DFT results

With LDA, we obtain for MoReTe4 (P-6m2) a cell volume per atom of 23.7 Å³ per atom.

With r2SCAN, we obtain for ordered Sn0.5Ge0.5 (Imm2) (ε = +3.6% along [010], all other strain components zero) a density of electronic states g(E) within roughly 0.2 eV on either side of the Fermi level of 0.071 states/eV per atom, a strain energy Es of 10.63 meV atom⁻¹ and a stress along the uniaxial loading direction (positive for tension) of 3.306 GPa.

With PET-OMAD-S (machine-learned potential), we obtain for ordered In0.75Ga0.125Al0.125P (Pm) a formation enthalpy of -0.25 eV atom⁻¹.

Calculations on B2NSb (R3m) with PET-OMat-S (machine-learned potential) yield a cell volume per atom of 12.2 Å³ per atom.

Calculations on Ca4P2O (I4/mmm) with LDA yield a hole eff. mass (directional harmonic avg.) of 0.511 mₑ.

Calculations on lithium gallium ditelluride (LiGaTe2) (R3m) with PBEsol yield a formation enthalpy of -0.49 eV atom⁻¹.

With PET-MAD-S 1.6 (machine-learned potential), we obtain for CuGaTe2 (I41/amd) a cell volume per atom of 22.7 Å³ per atom.

With PET-MAD-S 1.6 (machine-learned potential), we obtain for NiAs-type titanium monoarsenide (P63/mmc) (biaxially strained by +1.6% in the (0001) plane, cell otherwise fixed) (remark: without LO-TO splitting) a top zone-centre optical mode of 247 cm^-1.

Calculations on Re3C (Cmcm) with r2SCAN yield a theoretical density of 19.25 g/cm³, a mean nearest-neighbour distance of 2.157 Å, an a of 2.793 Å, a length of lattice vector b of 9.270 Å, a c-axis length of 7.604 Å and an average nearest-neighbor distance at the 6-coordinate C site of 2.158 Å.

Calculations on LaLuO3 (P3m1) (on the lattice of LaGdO3) with HSE06 yield a computed Eg of 5.68 eV. In experiments on unstrained LaLuO3 (perovskite, Pnma), the optical gap is 5.6 eV.

Calculations on indium(II) telluride (InTe) (P63/mmc) with PBE+D3(BJ) (remark: doubtful: the gap is so narrow that the bands may be inverted) yield an electron effective mass of 0.25 mₑ. As measured, InTe (tetragonal, I4/mcm) has an electron mass of 0.09 m_e.

With r²SCAN+D3(BJ), we obtain for Lu2Bi2AsCl (P3m1) (P = 3 GPa) a density of electronic states g(E) within roughly 0.4 eV on either side of the Fermi level of 0.582 states/eV per atom.

Calculations on Sc2Ge2Se5 (P-3m1) with PBE+D2 (remark: doubtful: it includes the strain energy of another functional's geometry) yield a formation enthalpy of -0.98 eV atom⁻¹.

Calculations on ordered Hf0.5Zr0.5O2 (Cmmm) with PBE (remark: doubtful: it includes the strain energy of another functional's geometry) yield a formation enthalpy of -3.49 eV atom⁻¹.

Calculations on Rb2PtH6 (Fm-3m) (in the unit cell of Cs2PtH6) with GW (G0W0@PBE) yield a computed Eg^dir of 6.607 eV.

With MACE-MPA-0 (machine-learned potential), we obtain for FeCoAl2 (Fm-3m) a bulk modulus of 179 GPa.

Calculations on ScMg2TaO6 (Pmm2) with SevenNet-0 (machine-learned potential) (remark: without LO-TO splitting) yield a top zone-centre optical mode of 832 cm^-1.

Calculations on Lu2ScAlO6 (P-6m2) with PBEsol (remark: without LO-TO splitting) yield a top zone-centre optical mode of 805 cm^-1.

Calculations on Hf4CN3 (Cmmm) (+1% biaxial strain in the (100) plane) with r2SCAN yield a maximum first-shell bond length around hafnium of 2.326 Å and an ε⊥ (normal to the (100) plane) of -0.588 %.

With rev-vdW-DF2, we obtain for GeBi2Sb2Te7 (P3m1) ((0001) biaxial strain, ε = +1%) a strain energy Es of 1.336 meV atom⁻¹ and an average in-plane stress (tensile positive) of 0.657 GPa.

Calculations on gallium(III) nitride (GaN) (P63/mmc) with PBE0@PBE yield a computed Eg of 2.88 eV. Measurements on GaN (2H, P63mc) find a band gap of 3.4 eV.

Calculations on BaSr2MgSi2O8 (P-3m1) with SevenNet-0+D3(BJ) (machine-learned potential) (remark: without LO-TO splitting) yield a top zone-centre optical mode of 989 cm^-1.

With r2SCAN, we obtain for HfMoC2 (P4/mmm) (remark: doubtful: it includes the strain energy of another functional's geometry) a formation enthalpy of -0.51 eV atom⁻¹.

Calculations on WC-type vanadium mononitride with PBEsol yield an avg. Fermi velocity vF of 2.449 10⁵ m/s.